Computed values

crystal; symmetry; case; theory; remark; result
ZnO (wurtzite), Al content 12.5% of cation sites, compensating cation vacancies 6.25% of cation sites; -; fully relaxed, single Zn39Al6O48 SQS; r2SCAN+rVV10; -; "mean Born effective charge of Zn (perpendicular to c) 2.05 e; mean Born effective charge of Zn (along c) 2.09 e; mean Born effective charge of Al (perpendicular to c) 2.65 e; mean Born effective charge of Al (along c) 2.78 e; mean Born effective charge of O (perpendicular to c) -2.00 e; mean Born effective charge of O (along c) -2.05 e"
initially unpassivated iridium (111) surface with fluorine adsorbed to an areal density of 7.9 atoms/nm²; -; reaction F(g) → F(surface), periodic surface cell, 0.76 nm² in area; r2SCAN+rVV10; this method missed its lab check; mean reaction energy (from zero up to this coverage) -3.49 eV
h-BN; P63/mmc; vacancy of B next to interstitial H, at the measured lattice, charge -1, C2v symmetry, local vibrational mode: the only one, mainly a stretch of N-H; DFT-PBEsol; -; harmonic wavenumber 3080 cm-1
amorphous multicomponent oxide with In, Ga and Zn cations in a mole ratio of 2:2:1; -; "In atom (bonded to 6 O; 2.68 Å from the defect) at interstitial H (charge +1; as a hydroxyl; nearest metals In at 2.6 Å, Ga at 2.6 Å, In at 2.7 Å, Ga at 2.7 Å and Ga at 3.0 Å)"; DFT (r2SCAN); "not checked against measurements; a learned potential made the glass; without the cell's charged background, about 0.2 eV higher per unit of positive charge; with the core hole its sign may differ"; "initial-state In 1s binding-energy shift (relative to its element's mean in the defect-free film) 0.51 eV; initial-state In 1s binding-energy shift (relative to the same atom without the defect) 0.33 eV"
pseudomorphic Mo on Ta(100); -; -; DFT-PBEsol; the same calculation in r2SCAN+rVV10 missed its lab check on wetting; "energy per atom to add monolayer 1 from the unstrained bulk metal (negative if it wets) 0.21 eV; energy per atom to add monolayer 2 from the unstrained bulk metal 0.09 eV; energy per atom to add monolayer 3 from the unstrained bulk metal 0.19 eV; change in surface energy from the first monolayer, against the bulk metal 0.32 J/m²; binding energy per atom of the first monolayer against free atoms (positive if bound) 6.90 eV; energy per atom to bury the first monolayer under the substrate's top layer -0.48 eV"
carbon; Fd-3m, cubic; substitutional vanadium, minimum-energy configuration at every charge state; DD-r2SCAN; -; isotropic principal value of the elastic dipole (positive if it expands the crystal) (charge -1, Fermi level at the valence band top) 33.4 eV
4H-polytype SiC, (0001) surface with bilayer steps, remaining dangling bonds terminated by H; -; reaction H(g) + SiH2Cl* → SiH2* + HCl(g) (abstraction by a radical) at a surface C atom at a step's edge, neighbouring C site occupied by H, cell area 2.62 nm²; r2SCAN+rVV10; other bonds change too; zero-point correction to the reaction energy (from the separated reactants to the separated products) 0.16 eV
amorphous InGaZnO4 (cooled at 3 K/ps); -; "O atom (of a hydroxyl; neighbours In at 2.18 Å (which has 5 O), In at 2.26 Å (4 O); H at 0.975 Å; 0.98 Å from the defect) at interstitial H (charge -1; as a hydroxyl; nearest metals Ga at 2.4 Å, In at 2.5 Å, Zn at 2.6 Å, In at 2.6 Å and Ga at 3.5 Å)"; HSE06 on r2SCAN geometries; "such values missed their lab check; a learned potential made the glass; metals trap two of the electrons, and in HSE06 such forms are almost never as stable as charge +1; includes a lasting rearrangement of the glass"; "quadrupole coupling C_Q of ¹⁷O -5.71 MHz; field-gradient asymmetry η 0.85"
pristine rhodium (111) substrate; -; "O atom (bonded to H and C, and to Rh of the surface; donating an H bond to O) of intact adsorbed acetylacetone (enol), 1.01 nm⁻² coverage"; PBEsol ΔSCF on r2SCAN+rVV10 geometries; not checked against measurements; core-level O 1s binding-energy shift (relative to O bonded to H and C in gaseous Hacac, after adding the adsorbate-free surface's work function) -1.20 eV
zinc-blende gallium arsenide; F-43m, cubic; N–vacancy defect pair (N_As–V_As), charge 0, spin 1/2, about C1 symmetry, nucleus: As with 4 Ga at 2.44 to 2.56 Å, 2.56 Å from the atom with the most spin; DD-PBE0 on HSE06 geometries; this charge is never the stable one; net spin on the atom (in its Voronoi cell) 0.073 electrons
an O vacancy with added N near the interface of amorphous Al2O3 on amorphous InGaZn4O7; -; 1.0 Å into the amorphous InGaZn4O7 from interface 1; hybrid DFT (HSE06); "one site in one model; a metastable level; includes a wider rearrangement of the stack; this method missed its lab check"; transition level above valence band of amorphous InGaZn4O7 (+1/0) 1.23 eV
single Bi atom on unsupported 1H-phase WSe2 monolayer with a W vacancy and three of the Se atoms bonded to it also missing, cut from the upper face; -; -; HSE06+rVV10 on r2SCAN+rVV10 geometries; the same calculation in r2SCAN+rVV10 missed its lab check; "binding energy (at its deepest site, against the free atom, positive if bound) 2.94 eV; energy relative to the free atom (at the transition state for passing through) -1.46 eV; energy relative to an adatom on the pristine sheet (at its deepest site) -2.60 eV; energy relative to an adatom on the pristine sheet (at the transition state for passing through) -1.12 eV"
isolated system of one neutral beryllium atom and one neutral potassium atom; -; zero of energy at infinitely separated atoms, lowest electronic state obtained; scalar-relativistic Hartree-Fock; not checked against measurements; "interaction energy (0.3 Å apart) 839.2 eV; interaction energy (0.35 Å apart) 587.6 eV; interaction energy (0.4 Å apart) 423.9 eV; interaction energy (0.45 Å apart) 315.4 eV; interaction energy (0.5 Å apart) 242.1 eV; interaction energy (0.6 Å apart) 154.6 eV"
isolated system of one neutral manganese atom and one neutral arsenic atom; -; lowest-energy electronic state found; scalar-relativistic r2SCAN; -; "energy of the next electron configuration found above the lowest (0.25 Å apart) 0.99 eV; energy of the next electron configuration found above the lowest (0.7 Å apart) 0.01 eV; energy of the next electron configuration found above the lowest (0.8 Å apart) 0.19 eV; energy of the next electron configuration found above the lowest (0.9 Å apart) 0.15 eV; energy of the next electron configuration found above the lowest (1 Å apart) 0.15 eV; energy of the next electron configuration found above the lowest (1.1 Å apart) 0.15 eV"
the gas-phase dissociative ionization e⁻ + GaHBr → GaH⁺ + Br + 2 e⁻; -; -; PBE0-D3(BJ)//ωB97X-D3(BJ); not checked against measurements; thermochemical threshold energy at 0 K 10.84 eV
tetragonal (P42/nmc) Hf0.5Zr0.5O2 with Cd on 9.38% of the cation sites and compensating vacancies on 4.69% of the O sites; -; stress-free, one quasi-random Zr15Hf14Cd3O61 cell; DFT-PBEsol; "not checked against measurements; the tetragonal cell is distorted, and is tetragonal only on average"; "shortest edge of the pseudocubic cell 5.092 Å; middle edge of the pseudocubic cell 5.104 Å; longest edge of the pseudocubic cell 5.120 Å"
the gas-phase dissociative ionization e⁻ + CH2Br → CHBr + H⁺ + 2 e⁻; -; -; CCSD(T)//ωB97X-D3(BJ); "not checked against measurements; a ground state's spin is unsure; spin-contaminated"; thermochemical threshold energy at 0 K 17.95 eV
a shorted capacitor of wurtzite Al0.67Sc0.33N (0001) between Ti-ended TiN(111) electrodes; -; 8 cation planes thick, ordered alloy with zigzag chains of the rarer cation, rock-salt TiN strained to fit the film, abrupt single-domain model, with 2/3 N added for each outermost cation at its top interface, polarized toward the top interface, at the interface that the polarization points toward; r2SCAN+rVV10; "not checked against measurements; the electrode is strained by up to 5.6%"; "areal density of contacts from the film's N to the electrode's Ti 21.7 per nm²; shortest length of contacts from the film's N to the electrode's Ti 1.95 Å; mean length of contacts from the film's N to the electrode's Ti 2.00 Å; areal density of contacts from the film's Al to the electrode's Ti 10.9 per nm²; shortest length of contacts from the film's Al to the electrode's Ti 3.11 Å; mean length of contacts from the film's Al to the electrode's Ti 3.22 Å"
alpha-alumina; -; substitutional P impurity at the Al site (P_Al), total magnetic moment 0 μB for q = 0 and 1 μB for q = -1; DD-r2SCAN; -; "mass-weighted displacement ΔQ between the charge states (0/-1) 4.08 amu^½ Å; largest displacement of an atom between the charge states (0/-1) 0.57 Å"
NiSi(010) (clean surface, Pnma indexing, b = shortest axis); -; Br atom (bonded to Si of the surface) of reacted SiBr4 (split into Br3Si (on Ni and Si) and Br (on Si)), 0.89 nm⁻² coverage; r2SCAN on r2SCAN+rVV10 geometries; "the thin slab distorts; the surface is metastable, as it has a lower form; other products may be lower"; "Bader charge of Br (ground state) -0.67 e; Bader charge of Br (with the core hole, counting its charge) -0.04 e; adsorbate's gain of Bader electrons with the core hole (which overstates the charge transfer) 0.47"
O vacancy in amorphous In–Zn–O with a cation ratio In:Zn of 1:3; -; 153-atom cell, configuration 4, Fermi energy at the conduction band edge, ½O2 reference; DFT (r2SCAN); "a learned potential made the glass; not checked against measurements"; "formation energy at the most stable site (charge +2) 1.80 eV; formation energy at the most stable site (charge 0) 2.79 eV"
vacuum-separated Hf0.5Zr0.5O2 (101) slab containing 8 cation planes and constructed from the non-centrosymmetric orthorhombic structure (space group Pca2_1); -; c-axis polarization, alternating hafnium and zirconium planes, uptake of 4 H2O per face, negative face gaining 1 H⁺ from the positive face, both per 37 Å² cell; r2SCAN+rVV10; not checked against measurements; "effective coordination number in cation layer 1 (counted from the polarization's positive face) 7.0; effective coordination number in cation layer 2 (counted from the polarization's positive face) 6.7; effective coordination number in cation layer 3 (counted from the polarization's positive face) 6.8; effective coordination number in cation layer 4 (counted from the polarization's positive face) 6.7; effective coordination number in cation layer 5 (counted from the polarization's positive face) 6.8; effective coordination number in cation layer 6 (counted from the polarization's positive face) 6.7"
180° domain wall of (010) orientation in Hf0.5Zr0.5O2 in its polar orthorhombic Pca2_1 structure; -; with the tetragonal pattern reversed and the polar layers in register, which is locally Pbca, cations ordered in planes that alternate along c, at +1% biaxial strain across the polar axis; HSE06 on r2SCAN+rVV10 geometries; not checked against measurements; "calculated band gap (of a single domain, on the supercell's k-mesh) 5.61 eV; calculated band gap (with the walls, on the supercell's k-mesh) 5.54 eV; valence band edge relative to a single domain's -0.01 eV; conduction band edge relative to a single domain's -0.07 eV"
monoclinic gallium oxide; -; substitutional Pt impurity at the Ga site (Pt_Ga), defect with net charge +1 on a six-coordinate (octahedral) Ga site; hybrid DFT (HSE06); -; "distance from Pt to O (the 4 nearest O) 1.99 Å; stretching force constant between Pt and O (the 4 nearest O) 14.3 eV/Å²; distance from Pt to O (the 5th to 6th nearest O) 2.02 Å; stretching force constant between Pt and O (the 5th to 6th nearest O) 11.7 eV/Å²"